PBEsol gives Li2CoCrO4 (space group C2/m) (+1.5% [001] uniaxial strain, lateral dimensions fixed) a largest local spin magnetic moment μ_spin of 2.598 Bohr magnetons, a strain energy Es of 1.552 meV atom⁻¹ and a σ (uniaxial, tension positive) of 4.615 GPa.

PBEsol gives Y3Co2Pb3 (space group C2/m) an average volume per atom of 23 A^3/atom.

PBEsol predicts that Pb3Ti2O5F4 (space group I4/mmm) (at 8 GPa) has a theoretical band gap of 1.8 eV.

MACE-MPA-0 (machine-learned potential) gives Nb4TiC4 (space group I4/m) an elastic stiffness coefficient c44 of 120.3 GPa, a ν_VRH of 0.263, a vL (polycrystal) of 7.860 km/s, a vt (polycrystal) of 4.460 km/s and a Debye temperature (elastic) of 640.1 K.